DFT results

trigonal Ta4CP2N [P-3m1, no. 164]
functional: PET-OMat-S (machine-learned potential)
K0: 218 GPa

hexagonal ZrTiOSe [P-6m2, no. 187]
functional: PBEsol
K0: 157 GPa

LiGaSn [Fmmm]
functional: PBEsol
K0: 36 GPa

rhombohedral ordered Cd0.5Hg0.5Se0.25Te0.75 [R3m, no. 160]
functional: PET-OMAD-S (machine-learned potential)
K0: 42 GPa